Computed values

Calculations on an H atom (neighbours In at 1.81 Å (which has 4 O), In at 2.06 Å (5 O); nearest O at 2.66 and 2.74 Å) at interstitial H (charge -1; as H on metal; nearest metals In at 1.8 Å, In at 2.1 Å, Zn at 2.9 Å, In at 3.4 Å and In at 3.5 Å) in amorphous InGaZnO4 of low density (5.53 g/cm³) with LAK on r²SCAN geometries (remark: such values missed their lab check, which had only other elements; a learned potential made the glass; usually not the lowest form at this charge) yield a ²H quadrupole coupling C_Q (eQV_zz/h) of 0.064 MHz and an asymmetry η_Q of the quadrupole coupling tensor of 0.25.